First-principles data

alpha-Al2O3 in R-3c, Nb on Al's site, charge +2, atom: Al with 6 O at 1.81 to 2.06 Å, 2.8 Å from the defect; PBEsol ΔSCF on r²SCAN geometries (remark: such values missed their lab check, which had only other elements); core-level Al 2p binding-energy shift (relative to the perfect crystal) 0.99 eV